DFT results

A Sb atom occupying a Se lattice site in stannite copper cadmium germanium selenide (1 out of 16) was studied in r2SCAN meta-GGA, where its energy of substitution equals 1.43 eV.
Within r2SCAN meta-GGA, a Zn atom occupying a Ge lattice site in V₆GeSb (space group Pm3̄) (1 out of 4) is found to have an energy of substitution of 1.92 eV.
Ti substituting for Nb in NbV2 (space group Fd-3m) (1 in 8) was studied in MACE-MPA-0 (machine-learned potential), where its energy of substitution equals 0.46 eV.
A Cr atom occupying an Au lattice site in NiAs-type AuSn (1 out of 16) was studied in r2SCAN+rVV10 (remark: doubtful: it includes the strain energy of another functional's geometry), where its energy of substitution equals 0.57 eV.
Within r2SCAN+rVV10, Cd substituting for Cu in AgCu2PS4 (space group I-42m) (1 in 8) is found to have an energy of substitution of 1.17 eV.
Within PET-MAD-S 1.6 (machine-learned potential), a K atom occupying a Sr lattice site in SrRu₂BGe₂ (space group P4/mmm) (1 out of 4) is found to have an energy of substitution of 1.77 eV.
Within r2SCAN meta-GGA, Cu substituting for Mn (site 1 of 4) in Mn (space group I-43m) (1 in 29) (remark: doubtful) is found to have an energy of substitution of 1.06 eV.
A Pb atom occupying an Ag lattice site in NaAgIn₂Te₄ (space group I4̄) (1 out of 4) was studied in DFT-LDA (remark: doubtful: it includes the strain energy of another functional's geometry), where its energy of substitution equals 0.75 eV.